Calculated properties

R-stacked bilayer H-MoTe<sub>2</sub> along the AbA BcB → AbA CaC sliding path, biaxial strain ε = -4%, site order: bottom to top, uppercase = anion by rev-vdW-DF2 (remark: the same calculation in r2SCAN+rVV10 missed its lab check; sensitive to the choice of valence shells) => width of a shear domain wall (Frenkel-Kontorova model) 4.01 nm
antiparallel SnS<sub>2</sub> bilayer undergoing an interlayer translation from the AbC AcB to the AbC BaC registry, biaxial strain ε = +2%, site order: bottom to top, uppercase = anion by rev-vdW-DF2 (remark: the same calculation in r2SCAN+rVV10 missed its lab check; sensitive to the choice of valence shells) => width of a shear domain wall (Frenkel-Kontorova model) 3.09 nm